According to PBEsol, Alᵢ in hexagonal GaN (charge state +1) has an Al–N interatomic distance (3 closest N neighbours) of 1.92 Å, a separation between aluminum and its 4th closest neighboring nitrogen atom of 1.99 Å and a nearest-neighbor Al–Ga distance of 2.21 Å.